{"compound": "SiHI₂(ads) on Si-terminated t-MoSi₂(112) (O precoverage = 12.1 nm⁻²)", "system": "1.24 nm² cell", "method": "r2SCAN+rVV10//rev-vdW-DF2", "remark": "the same calculation in rev-vdW-DF2 missed its lab check on clean surfaces; the surface itself rearranges; the layer has a lower arrangement that the search missed; may include a further rebuilding of the surface", "E_f [HI(g)/SiH₄(g)/H₂(g) reference] [eV]": -2.15}
{"compound": "F_O defect in a-In-Ga-Zn-O with a cation ratio of In:Ga:Zn = 3:1:2", "system": "at an O site originally bonded to Ga at 1.85 Å, Zn at 2.02 Å, Zn at 2.05 Å, In at 2.11 Å, Fermi level at the conduction band minimum, against ½F2 and ½O2", "method": "HSE06 (relaxed in HSE06)", "remark": "a learned potential made the glass; not checked against measurements; one site in one model", "formation energy in charge state +1 [eV]": -0.80}
{"compound": "Ta(CH₂)* on Si-terminated TaSi₂(101̄2)", "method": "RPBE//rev-vdW-DF2", "remark": "the same calculation in rev-vdW-DF2 missed its lab check", "energy of formation from Ta(s), CH₄(g) and H₂(g) [eV]": 1.25}
{"compound": "cyclo-CH₂CH₂CHCHCH adsorbed on Ir(211)", "method": "rev-vdW-DF2", "remark": "this method missed its lab check", "ΔEf [CH₄(g)/H₂(g) reference] [eV]": 2.70}
{"compound": "one Cl atom replacing one O atom in amorphous In-Zn oxide (In:Zn atomic ratio 1:3)", "system": "at an O site originally bonded to In at 2.08 Å, In at 2.11 Å, Zn at 2.15 Å, In at 2.35 Å, Fermi level at the conduction band minimum, against ½Cl2 and ½O2", "method": "DD-PBE0", "remark": "a learned potential made the glass; not checked against measurements; one site in one model", "formation energy in charge state +1 [eV]": 1.76, "formation energy in charge state -1 [eV]": 4.24}
{"compound": "CH₃N(CH₂)CH₂C(CH₂)O adsorbed on the Cu(111) surface", "method": "rev-vdW-DF2", "remark": "this method missed its lab check", "ΔE_form (ref. CH₄(g), H₂O(g), NH₃(g), H₂(g)) [eV]": 5.88}
{"compound": "an O vacancy near the interface of amorphous Al2O3 on amorphous In3GaZn2O8", "system": "2.8 Å into the amorphous In3GaZn2O8 from interface 2, at a site bonded to 1 Ga + 1 In + 1 Zn, Fermi level at the VBM of amorphous In3GaZn2O8, against O2 molecules", "method": "HISS", "remark": "one site in one model; not converged with the cell's size; not checked against measurements", "defect formation energy in charge state +1 [eV]": 0.97}
{"compound": "N(ads) on Rh(111) with an existing NH coverage of 7.9 nm⁻²", "system": "1.01 nm² cell", "method": "optB88-vdW//rev-vdW-DF2", "remark": "the same calculation in rev-vdW-DF2 missed its lab check on clean surfaces", "ΔEf [NH₃(g)/H₂(g) reference] [eV]": 1.58, "change in adsorption energy relative to the clean surface (positive = weaker binding) [eV]": 1.21}
{"compound": "Mo/N-terminated β-Mo₂N(001) with adsorbed Mo(NH₂)(CO)", "method": "rev-vdW-DF2", "remark": "this method missed its lab check", "formation energy with Mo(s), CH₄(g), H₂O(g), NH₃(g) and H₂(g) as reference species [eV]": 0.89}
{"compound": "Al(C₂H₅)₂ adsorbed on the Al-terminated θ-CuAl₂(001) surface", "method": "r2SCAN+rVV10//rev-vdW-DF2", "remark": "the same calculation in rev-vdW-DF2 missed its lab check", "energy of formation from Al(s), CH₄(g) and H₂(g) [eV]": 2.36}
{"compound": "BH adsorbed on the Ru(101̄5) surface", "method": "r2SCAN+rVV10//rev-vdW-DF2", "remark": "the same calculation in rev-vdW-DF2 missed its lab check", "ΔEf [BH₃(g)/H₂(g) reference] [eV]": -2.46}
{"compound": "SiH3SiH2 adsorbed on Mo(110) precovered with 10.7 O per nm²", "system": "1.12 nm² cell", "method": "r2SCAN+rVV10//rev-vdW-DF2", "remark": "the same calculation in rev-vdW-DF2 missed its lab check on clean surfaces; the layer rearranges into a higher form than its reference, and a lower one may exist; an adsorbed state may be short-lived; the layer has a lower arrangement that the search missed", "ΔEf [SiH₄(g)/H₂(g) reference] [eV]": -1.85, "change in adsorption energy relative to the clean surface (positive = weaker binding) [eV]": 0.62}
{"compound": "Cl_O defect in a-In-Ga-Zn-O with a cation ratio of In:Ga:Zn = 3:2:1", "system": "at an O site originally bonded to Ga at 1.84 Å, In at 2.08 Å, In at 2.11 Å, Fermi level at the conduction band minimum, against ½Cl2 and ½O2", "method": "HISS", "remark": "a learned potential made the glass; not checked against measurements; one site in one model", "formation energy in charge state +1 [eV]": 2.22}
{"compound": "hydrogen interstitial defect in amorphous In-Ga-Zn oxide of metal composition In:Ga:Zn = 5:1:6", "system": "mean over sites, Fermi level at the conduction band minimum, against ½H2", "method": "HISS", "remark": "a learned potential made the glass; not checked against measurements", "formation energy in charge state +1 [eV]": -0.62, "defect formation energy for q = -1, with only the hydride counted at q = -1 [eV]": 0.84}
{"compound": "PO on Al/Ni-terminated NiAl(110)", "method": "RPBE//rev-vdW-DF2", "remark": "the same calculation in rev-vdW-DF2 missed its lab check", "E_f [H₂O(g)/PH₃(g)/H₂(g) reference] [eV]": -0.32}
{"compound": "an O vacancy near the interface of amorphous HfO2 on amorphous InGaZnO4", "system": "0.7 Å into the amorphous InGaZnO4 from interface 1, at a site bonded to 1 Hf + 1 In + 1 Zn, Fermi level at the VBM of amorphous InGaZnO4, against O2 molecules", "method": "r2SCAN meta-GGA", "remark": "one site in one model; not checked against measurements", "defect formation energy in charge state 0 [eV]": 4.15}